DFT results

Task: estimate the transition-state theory on ωB97M-V//r²SCAN+rVV10 result for the reaction O-H* + SiHCl3 → O-SiCl3* + H2 on a-SiO2 (4.1 OH/nm²) (1.45 nm² surface unit cell, gas-phase pressure of 10 Pa) (remark: r2SCAN+rVV10 missed its lab check on sticking probabilities; one patch of a glass that a learned potential made; the slab has a lower form; with estimated vibrations).
Answer: log10 of the net rate per site in s⁻¹ at 150 °C, ignoring competing reactions -10.5, log10 of the net rate per site in s⁻¹ at 250 °C, ignoring competing reactions -8.8, log10 of the net rate per site in s⁻¹ at 350 °C, ignoring competing reactions -7.6 and log10 of the net rate per site in s⁻¹ at 450 °C, ignoring competing reactions -6.8